When SrCa$_{8}$Bi$_{6}$ in R-3 is calculated with PET-OMAD-S (machine-learned potential), the volume is 34.6 Å³/atom.
When LaCaAu$_{2}$Ga$_{2}$ in C2/m is calculated with DFT-PBEsol, the volume is 21.8 Å³/atom.
We ran DFT-PBEsol on BaSn$_{5}$Te$_{6}$ in C2/m and found that its volume is 33.0 Å³/atom.
When GaAlP2 in R-3m is calculated with r²SCAN+rVV10, the volume is 20.6 Å³/atom.